crystal & symmetry & theory & result \\
\hline
CaCuSn₄ & Cmcm & r²SCAN & elastic constant C11 94.8 GPa; elastic constant C12 34.1 GPa; elastic constant C13 42.6 GPa; elastic constant C22 74.8 GPa; elastic constant C23 36.9 GPa; elastic constant C33 93.8 GPa \\
FeIn₂TeO₈ & Cmmm & r2SCAN+U & average Bader volume per Fe atom 7.6 Å³; average Bader volume per In atom 11.1 Å³; average Bader volume per Te atom 8.7 Å³; average Bader volume per O atom 12.9 Å³ \\
RaF₄ & R3̄m & r²SCAN & F 2p orbital occupancy per atom 5.4; centroid of the occupied F 2p PDOS (E_VBM = 0) -1.78 eV \\
Pr4Pd10In21 & C2/m & r²SCAN & N(E_F) 0.31 per eV per atom \\